Simulation summary

Hf3Ti4N7 in R-3m | HSE06 | DOS within ~0.4 eV of EF: 0.297 states/eV per atom